Simulation summary

Crystal  Space group  Theory  Result
Ir3PaRb2O12  No. 166  r²SCAN  sizes of spin moments (with spin-orbit coupling, Ir) 0.62 μB
IrCs4O6  No. 167  r²SCAN  sizes of spin moments (with spin-orbit coupling, Ir) 0.17 μB; net spin moment (with spin-orbit coupling) 0.50 μB per formula unit